Simulation summary

Compound, System, Functional, Remark, "Energy of the initial state relative to the neutral dangling bond alone, H2 in the gas and a hole at the valence edge of Si [eV]"
"threefold-coordinated Si atom bonded to two Si and one O, close to the SiO2/Si(001) interface", "1.2 Å into the Si from interface 1, total charge +1, reaction: Si-H + H on an anion → bare Si + H2", r2SCAN, one path at one site in one model; the reactants have a lower arrangement; the same calculation in HSE06 missed its lab check, -0.27